Simulation summary

When AlFeN2 (P-4m2, #115) is calculated with DFT (r2SCAN), the energy of formation is -0.9 eV per atom. When Mg2TaN2 (P63/mmc) is calculated with r2SCAN+rVV10, the shear modulus is 69 GPa and the Young's modulus is 178 GPa.